First-principles data

- neutral complex [Co(H$_3$SiO$_4$)(OH)(H$_2$O)$_4$] in water, octahedral, quartet, ligand bound by 1 O, protonated at O ×3; ligand, in any protonation state: silicate: B3LYP-D4/C-PCM with no outer waters Co–O(ligand) distance 2.042 Å, Co–OH bond length 2.016 Å, shortest Co–O(water) distance 2.194 Å, longest Co–O(H2O) bond 2.229 Å